Task: estimate the r2SCAN+rVV10 result for triclinic MnIn<sub>2</sub>S<sub>2</sub>Se<sub>2</sub> in P1, No. 1.
Answer: enthalpy of formation -0.83 eV atom⁻¹

Q: What does DFT (r2SCAN) give for trigonal Mg<sub>2</sub>Y<sub>3</sub>Zn in P-3m1, No. 164?
A: The enthalpy of formation is -0.19 eV atom⁻¹.

Q: What does rev-vdW-DF2 give for monoclinic KSnF<sub>3</sub> (potassium trifluorostannate(II)) in P2<sub>1</sub>/m, No. 11 (remark: doubtful: it includes the strain energy of another functional's geometry)?
A: The enthalpy of formation is -2.64 eV atom⁻¹.

Q: What does DFT-PBEsol give for monoclinic ordered In<sub>0.5</sub>Al<sub>0.5</sub>S in Cc, No. 9?
A: The enthalpy of formation is -0.78 eV atom⁻¹.

Q: What does r2SCAN+D3(BJ)-ATM give for rhombohedral ordered Rb<sub>0.5</sub>K<sub>0.5</sub>NbO<sub>3</sub> in R3m, No. 160?
A: The enthalpy of formation is -2.77 eV atom⁻¹.

Q: What does DFT (LDA) give for monoclinic KNa<sub>2</sub>PO<sub>3</sub>S in Cm, No. 8 (remark: doubtful: it includes the strain energy of another functional's geometry)?
A: The enthalpy of formation is -2.12 eV atom⁻¹.

Task: estimate the PET-OMat-S (machine-learned potential) result for In3Ga5Sb8 in P3m1.
Answer: enthalpy of formation -0.11 eV atom⁻¹

Q: What does DFT (r2SCAN) give for rhombohedral Sn<sub>3</sub>Te<sub>2</sub>Se in R32, No. 155?
A: The enthalpy of formation is -0.15 eV atom⁻¹.

Task: estimate the MACE-MPA-0 (machine-learned potential) result for tetragonal V<sub>2</sub>NiCu in P4/mmm, No. 123.
Answer: enthalpy of formation -0.02 eV atom⁻¹

Task: estimate the PET-OMat-S (machine-learned potential) result for hexagonal ordered LaZnGe<sub>0.5</sub>Sn<sub>0.5</sub> in P-6m2, No. 187.
Answer: enthalpy of formation -0.65 eV atom⁻¹

Q: What does SCAN+rVV10 give for Ca2BiSbO6 in R-3?
A: The enthalpy of formation is -2.28 eV atom⁻¹.

Q: What does r2SCAN+SOC give for KLi2Ag2NBr2 in R-3m (remark: doubtful: it includes the strain energy of another functional's geometry)?
A: The enthalpy of formation is -0.60 eV atom⁻¹.

Task: estimate the DFT-PBEsol result for monoclinic Li<sub>2</sub>CdGeSe<sub>2</sub>Te<sub>2</sub> in C2, No. 5.
Answer: enthalpy of formation -0.59 eV atom⁻¹

Task: estimate the DFT (r2SCAN) result for orthorhombic MoTi<sub>3</sub>CN in Amm2, No. 38.
Answer: enthalpy of formation -0.94 eV atom⁻¹

Measurements on LaNi3Cu2 (P6/mmm) find a formation enthalpy of -128.3 kJ/mol (298 K).
Task: estimate the DFT (LDA) result for LaNi3Cu2 in Cmmm (remark: doubtful: it includes the strain energy of another functional's geometry).
Answer: enthalpy of formation -0.24 eV atom⁻¹

Task: estimate the PET-OMat-S (machine-learned potential) result for trigonal MgTlBiCl<sub>6</sub> in P312, No. 149.
Answer: enthalpy of formation -1.50 eV atom⁻¹